DFT results

Q: What does PET-OMAD-S (machine-learned potential) give for In5As2Sb3 in No. 160?
A: The cell volume per atom is 32.0 Å^3/atom.